- intermetallic MoPd12 (space group #204), neutral Pd monovacancy, 26 atoms per supercell: r²SCAN average outward relaxation of the first-neighbor shell around the defect -0.043 Å, greatest distance moved by any host atom 0.121 Å
- PtCu8 (space group I4/mmm), neutral Cu vacancy (next to 10 Cu and 2 Pt), 27-atom cell: r²SCAN average outward relaxation of the first-neighbor shell around the defect -0.020 Å, greatest distance moved by any host atom 0.050 Å
- Al7GaP7As (space group #8), neutral P monovacancy (site 7 of 7), 32 atoms per supercell: r²SCAN average outward relaxation of the first-neighbor shell around the defect -0.146 Å, greatest distance moved by any host atom 0.380 Å
- In2MgGeO6 (space group #146), neutral In on the Mg site, 40 atoms per supercell: r²SCAN average outward relaxation of the first-neighbor shell around the defect 0.042 Å, greatest distance moved by any host atom 0.102 Å
- Al2Cu2Pd2ZrHf (space group #115), neutral Hf monovacancy, 32 atoms per supercell: r²SCAN average outward relaxation of the first-neighbor shell around the defect -0.472 Å, greatest distance moved by any host atom 1.029 Å
- GaIn4As4Sb (space group #44), neutral Ga on the In site (site 1 of 4), 30 atoms per supercell: r²SCAN average outward relaxation of the first-neighbor shell around the defect -0.142 Å, greatest distance moved by any host atom 0.142 Å
- Ti2HgBr4 (titanium mercury bromide) (space group #12), neutral Ti monovacancy, 28 atoms per supercell: GGA-PBEsol average outward relaxation of the first-neighbor shell around the defect -0.004 Å, greatest distance moved by any host atom 0.360 Å
- Pd2SeS3 (space group #4), neutral Se monovacancy, 24 atoms per supercell: r²SCAN average outward relaxation of the first-neighbor shell around the defect -0.157 Å, greatest distance moved by any host atom 0.457 Å
- CrLiP2O7 (space group #4), neutral Li monovacancy, 44 atoms per supercell: r²SCAN average outward relaxation of the first-neighbor shell around the defect 0.082 Å, greatest distance moved by any host atom 0.116 Å
- intermetallic Nb3Ni2 (space group #139), neutral Ni on the Nb site (14-fold site), 25 atoms per supercell: r²SCAN average outward relaxation of the first-neighbor shell around the defect -0.024 Å, greatest distance moved by any host atom 0.039 Å
- Ga7As4Sb3 (space group #8), neutral Sb monovacancy (site 3 of 3), 28 atoms per supercell: r²SCAN average outward relaxation of the first-neighbor shell around the defect -0.144 Å, greatest distance moved by any host atom 0.645 Å
- CaSn2Sb (space group P4/mmm), neutral Sn vacancy, 32-atom cell: r²SCAN average outward relaxation of the first-neighbor shell around the defect -0.105 Å, greatest distance moved by any host atom 0.190 Å